Simulation summary

YTa$_{2}$H$_{6}$ (No. 139) by PBEsol => theoretical energy gap 0.00 eV
RbSO4F (P-1, #2) by r2SCAN => high-frequency dielectric constant ε$_{∞}$ 2.35